Calculated properties

| Formula | Symmetry | Theory | Remark | Result | experiment |
|---|---|---|---|---|---|
| LiPbBr3 | R3c | HISS | - | computed bandgap energy E_g from HISS 4.60 eV; computed smallest vertical gap relative to the band gap E_g, both from HISS 0.17 eV | - |
| Ac3NS3 | R3c | HISS | - | computed bandgap energy E_g from HISS 3.63 eV; computed smallest vertical gap relative to the band gap E_g, both from HISS 0.04 eV | - |
| CuVO3 | P21/m | HISS | - | computed bandgap energy E_g from HISS 1.83 eV; computed smallest vertical gap relative to the band gap E_g, both from HISS 0.00 eV | - |
| Ti2Ni2GeSi | Pmc21 | HISS | - | computed bandgap energy E_g from HISS 0.00 eV | - |
| copper zinc aluminum telluride Cu2Zn2Al4Te9 | C2 | HISS | - | computed bandgap energy E_g from HISS 2.64 eV; computed smallest vertical gap relative to the band gap E_g, both from HISS 0.19 eV | - |
| KU2O6 | I4/mmm | HISS | - | computed bandgap energy E_g from HISS 4.54 eV; computed smallest vertical gap relative to the band gap E_g, both from HISS 0.02 eV | - |
| sodium magnesium tin selenide Na2MgSnSe4 | P2/m | HISS | - | computed bandgap energy E_g from HISS 1.00 eV; computed smallest vertical gap relative to the band gap E_g, both from HISS 0.24 eV | - |
| cesium cadmium iodide CsCdI3 | R-3m | HISS | - | computed bandgap energy E_g from HISS 1.94 eV; computed smallest vertical gap relative to the band gap E_g, both from HISS 0.00 eV | - |
| cubic SrF2 | - | HISS | - | computed bandgap energy E_g from HISS 10.23 eV; computed smallest vertical gap relative to the band gap E_g, both from HISS 0.09 eV | - |
| Ca2Sn intermetallic | Pnma | HISS | - | computed bandgap energy E_g from HISS 0.50 eV; computed smallest vertical gap relative to the band gap E_g, both from HISS 0.00 eV | band gap = 0.9 eV (298 K) |
| Cs4BiSbCl12 | R3m | HISS | - | computed bandgap energy E_g from HISS 1.00 eV; computed smallest vertical gap relative to the band gap E_g, both from HISS 0.45 eV | - |
| praseodymium lutetium oxide PrLuO3 | Cmcm | HISS | 4f levels left out | computed bandgap energy E_g from HISS 4.30 eV; computed smallest vertical gap relative to the band gap E_g, both from HISS 0.33 eV | - |